Computed values

Q: What does r2SCAN give for Sc2YAs3 (space group P-3m1)?
A: The plasma energy is 2.37 eV, the rms band velocity at the Fermi level is 6.91 ×10⁵ m/s and the ρλ is 61.4 ×10⁻¹⁶ Ω m².

Task: estimate the r2SCAN result for CaY2Si2S8 (space group Cc).
Answer: B0 46 GPa

Task: estimate the r2SCAN result for Cu2Pd5Mg (space group I4/mmm).
Answer: mean Bader basin volume V_Bader of Mg 5.2 Å3, mean Bader basin volume V_Bader of Pd 16.8 Å3 and mean Bader basin volume V_Bader of Cu 12.2 Å3

Q: What does r2SCAN give for K3YP2O8 (space group P-3m1)?
A: The CBM effective mass is 0.51 m_0.

Task: estimate the r2SCAN+rVV10 result for SnUBr6 (space group P-1).
Answer: elastic tensor component C11 19.5 GPa, elastic tensor component C12 12.0 GPa, elastic tensor component C13 5.5 GPa, elastic tensor component C22 19.7 GPa, elastic tensor component C23 4.9 GPa and elastic tensor component C33 14.4 GPa

Q: What does r2SCAN give for Mo8VNb2 (space group P1)?
A: The interband part of Im ε(ω) at a photon energy of 3 eV is 22 and the interband part of Im ε(ω) at a photon energy of 5 eV is 18.

Task: estimate the r2SCAN result for Al4Cu8La (space group I4/mmm).
Answer: 3p-projected electron count per Al site in the occupied bands 2.7 and band center ε_3p − EF of occupied Al states -3.65 eV

Q: What does r2SCAN give for In3AgBa6 (space group P21/m)?
A: The shortest In–In bond length is 3.38 Å, the first-neighbor distance r(Ba–Ag) is 3.40 Å and the first-neighbor distance r(Ba–In) is 3.46 Å.

Task: estimate the r2SCAN result for BaCa2Zn2Ge2 (space group R-3m).
Answer: real relative permittivity (n² − k²) at 633 nm 13 and imaginary part of the dielectric constant at a wavelength of 633 nm 15

Task: estimate the r2SCAN result for CuPO4 (space group I-4).
Answer: electron effective mass mn* (density of states) 6.1 m_0, effective conduction band density of states (300 K) 3.8e+20 per cm³, mh* 2.3 m_0, hole density-of-states effective mass 4.4 m_0, effective density of states for holes at room temperature 2.3e+20 per cm³ and energy separation between the two highest valence bands 0.00 eV

Q: What does r2SCAN give for GaZn2Ca2 (space group C2/m)?
A: The density of states at the Fermi level is 0.53 per eV per atom.

Q: What does r2SCAN+U give for LiVP2O7 (space group P21)?
A: The ratio of bulk modulus to shear modulus is 1.42, the compressional wave velocity is 6.75 km s⁻¹, the transverse sound velocity is 4.07 km s⁻¹, the mean acoustic wave velocity is 4.50 km s⁻¹, the θD is 588 K and the theoretical minimum κL is 1.6 W/(m K).

Task: estimate the r2SCAN+rVV10 result for Cs2CuNbSe4 (space group Fddd).
Answer: abs(CQ) for Cu 6.37 MHz, Cu NQR frequency ν_NQR (highest line) 3.27 MHz, Vzz at the Nb nucleus -3.75 ×10²¹ V/m², η of the EFG at Nb 0.37, abs(CQ) for Nb 29.0 MHz and Nb NQR frequency ν_NQR (highest line) 4.78 MHz

Q: What does r2SCAN+rVV10 give for C4H4N4O8 (space group P-1)?
A: The 2p-projected electron count per C site in the occupied bands is 2.7, the occupied C 2p band centre relative to the VBM is -4.35 eV, the 1s-projected electron count per H site in the occupied bands is 0.7, the occupied H 1s band centre relative to the VBM is -5.18 eV, the 2p-projected electron count per O site in the occupied bands is 4.3 and the occupied O 2p band centre relative to the VBM is -2.60 eV.

Q: What does r2SCAN give for Tl2RbSbO4 (space group Cm)?
A: The Vzz at the Rb nucleus is 4.31 ×10²¹ V/m², the η of the EFG at Rb is 0.40, the abs(CQ) for Rb is 13.9 MHz, the Rb NQR frequency ν_NQR (highest line) is 7.14 MHz, the Vzz at the Sb nucleus is -5.09 ×10²¹ V/m² and the η of the EFG at Sb is 0.43.

Task: estimate the r2SCAN+rVV10 result for C5H6OS (space group P212121).
Answer: mh* (∥ b) 3.6 m_0, hole effective mass along the c axis 4.7 m_0 and a-axis hole mass mh,a 18 m_0

Task: estimate the r2SCAN result for AuCa2P (space group P21/m).
Answer: elastic tensor component C46 -3.3 GPa

Q: What does r2SCAN give for CrScK2S4 (space group P2/m)?
A: The total magnetic moment per atom is 0.0 μ_B/atom.

Task: estimate the r2SCAN result for SnCu5U (space group P63/mmc).
Answer: total magnetic moment per atom 0.0 μ_B/atom

Q: What does r2SCAN give for GaBiBaO4 (space group P21/m)?
A: The B0 is 42 GPa.

Q: What does r2SCAN give for Co8Nb3Mg (space group P3m1)?
A: The μ0M is 1.01 T and the spin polarization of the density of states at the Fermi level is -46 %.

Q: What does r2SCAN give for BaGe3 (space group P63/mmc)?
A: The 5p-projected electron count per Ba site in the occupied bands is 6.0, the band center ε_5p − EF of occupied Ba states is -14.00 eV, the 4s-projected electron count per Ge site in the occupied bands is 1.6, the band center ε_4s − EF of occupied Ge states is -7.88 eV, the 4p-projected electron count per Ge site in the occupied bands is 2.8 and the band center ε_4p − EF of occupied Ge states is -3.19 eV.

Q: What does r2SCAN give for Fe5CrSc2B2 (space group P4212)?
A: The first-neighbor distance r(Fe–B) is 2.11 Å, the first-neighbor distance r(Cr–Fe) is 2.44 Å and the first-neighbor distance r(Sc–B) is 2.65 Å.

Q: What does r2SCAN+U+rVV10 shifted to the HSE06 gap give for CaCr2F12 (space group P-1)?
A: The principal refractive index at 589 nm (axis inclined 29° to c) is 1.76, the refractive index at 589 nm nearly parallel to a* is 1.78 and the principal refractive index at 589 nm (14° from b) is 1.80.